DFT results

the cleavage of the Si–O bond by aqueous F⁻ in the Si(OH)3-OSiH3 cluster model of SiO2 (3 added explicit waters, c(etchant) = 1 mol/L, along the associative path) was studied in LC-ωPBE-D3(BJ)/SMD//B3LYP-D4 (remark: this method missed its lab check), where its Gibbs energy of the reactant complex relative to the separated reactants (25 °C) equals 13.4 kJ/mol, its Gibbs energy of the first transition state relative to the separated reactants (Si-F forms, 25 °C) equals 44.3 kJ/mol, its Gibbs energy of the intermediate relative to the separated reactants (adduct, 25 °C) equals 34.0 kJ/mol, its Gibbs energy of the second transition state relative to the separated reactants (Si-O breaks, 25 °C) equals 68.0 kJ/mol and its Gibbs energy of the product complex relative to the separated reactants (25 °C) equals 33.0 kJ/mol.